Q: What does PET-MAD-S 1.6 (machine-learned potential) give for B3N2P in I-4m2 (at 9 GPa)?
A: The lowest optical phonon at the zone centre (negative if imaginary) is 378.4 cm⁻¹.

Q: What does r2SCAN give for HgCd3S4 in P3m1?
A: The lowest optical phonon at the zone centre (negative if imaginary) is 24.88 cm⁻¹, the mean lattice thermal conductivity at 300 K is 3.001 W/(m K), the lattice thermal conductivity across the c axis at 300 K is 3.596 W/(m K), the lattice thermal conductivity along the c axis at 300 K is 1.813 W/(m K) and the mean lattice thermal conductivity at 300 K with a single isotope of each element is 3.077 W/(m K).

Q: What does PBEsol give for Na4H4TeS3 in Cm (remark: doubtful: two programs disagree under PBEsol)?
A: The lowest optical phonon at the zone centre (negative if imaginary) is -266.4 cm⁻¹.

Task: estimate the HSE06 result for AuBa2P in R-3m.
Answer: lowest optical phonon at the zone centre (negative if imaginary) 46.57 cm⁻¹

Q: What does r2SCAN+D3(BJ) give for CsLiZnSe2 in I-4m2 (on the lattice of CsLiZnS2)?
A: The lowest optical phonon at the zone centre (negative if imaginary) is 84.34 cm⁻¹, the mean electronic relative permittivity is 5.031, the long-wavelength refractive index (mean over directions) is 2.243 and the birefringence (extraordinary less ordinary index) is -0.100.

Q: What does HSE06 give for Au4Pd4Ge in I4/mmm?
A: The lowest optical phonon at the zone centre (negative if imaginary) is 64.63 cm⁻¹.

Q: What does BEEF-vdW give for SnHgAg2S3Se in Cm (-2% uniaxial strain along [010])?
A: The lowest optical phonon at the zone centre (negative if imaginary) is 21.19 cm⁻¹.

Q: What does MACE-MPA-0 (machine-learned potential) give for ZnMnLa6N2 in I4/mmm (+2.4% biaxial strain in the (110) plane, other dimensions held)?
A: The lowest optical phonon at the zone centre (negative if imaginary) is 46.52 cm⁻¹.

Q: What does vdW-DF-C09 give for LiNiBa2 in R3m?
A: The lowest optical phonon at the zone centre (negative if imaginary) is 42.91 cm⁻¹.

Task: estimate the optB88-vdW result for GeS (germanium monosulfide) in Pmn2_1.
Answer: lowest optical phonon at the zone centre (negative if imaginary) 74.98 cm⁻¹

Task: estimate the PBEsol result for VNb2Ti2N5 in P3m1.
Answer: lowest optical phonon at the zone centre (negative if imaginary) 102.9 cm⁻¹, resistivity from phonons at 300 K (in the basal plane) 25.53 μΩ cm, resistivity from phonons at 300 K (along c) 206.3 μΩ cm, electron-phonon coupling constant λ 0.317 and electrons' mean free path at 300 K 5.358 nm

Task: estimate the SevenNet-l3i5 (machine-learned potential) result for LuNbS4 in C2/c.
Answer: lowest optical phonon at the zone centre (negative if imaginary) 61.04 cm⁻¹

Task: estimate the HSE06 result for Cu3O in P-31m (at 3 GPa).
Answer: lowest optical phonon at the zone centre (negative if imaginary) 105.5 cm⁻¹

Task: estimate the SevenNet-l3i5+D3(BJ) (machine-learned potential) result for GaIn4P2Sb3 in R3m (-2% biaxial strain in the (0001) plane).
Answer: lowest optical phonon at the zone centre (negative if imaginary) 16.89 cm⁻¹

Task: estimate the PET-OMat-S+D3(BJ) (machine-learned potential) result for In3Ga4P7 in R3m.
Answer: lowest optical phonon at the zone centre (negative if imaginary) 33.84 cm⁻¹, mean lattice thermal conductivity at 300 K 28.38 W/(m K), lattice thermal conductivity across the c axis at 300 K 31.52 W/(m K), lattice thermal conductivity along the c axis at 300 K 22.09 W/(m K) and mean lattice thermal conductivity at 300 K with a single isotope of each element 29.15 W/(m K)

Task: estimate the rVV10 result for SnZr2S5Se in P3m1.
Answer: lowest optical phonon at the zone centre (negative if imaginary) 23.57 cm⁻¹

Task: estimate the r2SCAN result for Ga3AlPAs3 in Pmm2 (+1.5% uniaxial strain along [010]).
Answer: lowest optical phonon at the zone centre (negative if imaginary) 73.45 cm⁻¹, mean electronic relative permittivity 10.22 and long-wavelength refractive index (mean over directions) 3.197

Q: What does PBEsol give for ScGe (scandium monogermanide) in Cmcm (+1.6% biaxial strain in the (001) plane, other dimensions held)?
A: The lowest optical phonon at the zone centre (negative if imaginary) is 108.0 cm⁻¹.

Q: What does r2SCAN+D3(BJ) give for Zr2SSe2Te in Cm (-1% uniaxial strain along [010])?
A: The lowest optical phonon at the zone centre (negative if imaginary) is 64.68 cm⁻¹.

Q: What does LDA give for HfTiN2S in I4mm?
A: The lowest optical phonon at the zone centre (negative if imaginary) is 61.92 cm⁻¹.

Q: What does SevenNet-0 (machine-learned potential) give for Au4PtBa in Cmmm (at 4 GPa)?
A: The lowest optical phonon at the zone centre (negative if imaginary) is 26.15 cm⁻¹.

Q: What does r2SCAN give for GeSi2 in P-3m1 (-3% biaxial strain in the (0001) plane)?
A: The lowest optical phonon at the zone centre (negative if imaginary) is 81.22 cm⁻¹, the mean lattice thermal conductivity at 300 K is 81.39 W/(m K), the lattice thermal conductivity across the c axis at 300 K is 89.61 W/(m K), the lattice thermal conductivity along the c axis at 300 K is 64.95 W/(m K) and the mean lattice thermal conductivity at 300 K with a single isotope of each element is 95.50 W/(m K).

Task: estimate the r2SCAN result for SrGeSb2O8 in C2/m.
Answer: lowest optical phonon at the zone centre (negative if imaginary) -47.87 cm⁻¹, mean electronic relative permittivity 3.514 and long-wavelength refractive index (mean over directions) 1.874

Task: estimate the PET-OMat-S (machine-learned potential) result for W2ZrTa3C3 in P3m1.
Answer: lowest optical phonon at the zone centre (negative if imaginary) 45.09 cm⁻¹